RuTi in Pm-3m, copper diffusing by the vacancy mechanism, occupying the Ru lattice site, associated with a missing Ru atom / RPBE on r2SCAN geometries (remark: not checked against measurements; an upper bound; activation energies built on it missed their lab check) / migration barrier in all three dimensions 3.72 eV / highest saddle-point energy for solute jumps, relative to the most stable solute–vacancy pair 3.05 eV
isolated system of one neutral manganese atom and one neutral iodine atom, classical trajectories on the repulsive branch of the lowest potential curve found, at the stated c.m. energy / scalar-relativistic r2SCAN (remark: not checked against measurements) / cross section for momentum transfer at an energy of 100 eV 4.60 Å² / cross section for momentum transfer at an energy of 300 eV 2.85 Å² / cross section for momentum transfer at an energy of 1000 eV 1.50 Å² / cross section for momentum transfer at an energy of 3000 eV 0.787 Å²
reaction [AsO2(OH)2]⁻ + H4SiO4 ⇌ [AsO2(H3SiO4)(OH)]⁻ + H2O in aqueous solution, ligand, in any protonation state: silicate / LC-ωPBE-D3(BJ)/SMD//B3LYP-D4 with no outer waters (remark: not checked against measurements, and ωB97M-V/SMD's mean absolute error on binding constants is 8.1 log units) / log K at 25 °C -0.2
pristine RuAl(110), C atom (bonded to H and 2 C, and to 2 Ru of the surface; one of 2 alike) of intact adsorbed CoCp2, coverage = 1.00/nm2 / PBEsol ΔSCF on r2SCAN+rVV10 geometries (remark: not checked against measurements; partly dissociated, with a bond stretched by over 18%; at best metastable, as a reacted form is lower) / XPS chemical shift of C 1s vs. C bonded to 4 H in CH4(g) (adsorbate-free surface work function added) -1.20 eV
the reaction Ti(N(CH3)2)2Cl* + AlH(CH3)2Cl* → Ti(N(CH3)2)2(CH3)Cl* + AlH(CH3)Cl* on Al-terminated Al3Ti(110) / optB88-vdW//rev-vdW-DF2 (remark: the same calculation in rev-vdW-DF2 missed its lab check) / Ea relative to separately adsorbed reactants 0.89 eV
reaction Ru(cymene)(tmm)* → Ru(CH2C(CH)CH2)(cymene)* + H* on Ru(0001) precovered with 5.0 H per nm², 1.59 nm² cell, cymene: p-cymene, tmm: trimethylenemethane / optB88-vdW//rev-vdW-DF2 (remark: the same calculation in rev-vdW-DF2 missed its lab check on clean surfaces' barriers; the search may have missed a lower arrangement of the layer; any barrier to entering the layer is left out) / ETS − E(gas-phase reactant) -1.00 eV
IGZO in P2/m, vacancy–vacancy defect pair (V(Ga)–V(O)), Ga and Zn ordered in rows, charge 0, spin 1/2, on the O site with 2 Ga and 2 Zn at a mean 1.99 Å, about C1 symmetry, nucleus: Ga with 5 O at 1.88 to 2.12 Å, 3.86 Å from the atom with the most spin / HSE06 (remark: the isotropic part lacks core polarization) / smallest-magnitude principal value of the ⁶⁹Ga hyperfine tensor -8.19 MHz / gallium-69 hyperfine parameter along the principal axis of second-strongest coupling -12.3 MHz / ⁶⁹Ga principal hyperfine coupling constant (largest in magnitude) -12.8 MHz
product-complex minimum on the gas-phase potential energy surface for MoO2Br2 + SiH(NH2)3 → MoH(O)2Br + SiBr(NH2)3, singlet; second reactant: a molecular model of a hydride on nitride; surface modeled: silicon nitride / PW6B95-D3(BJ)//ωB97X-D3(BJ) (remark: not checked against measurements) / enthalpy at 298 K with respect to the infinitely separated reactants -79.9 kJ/mol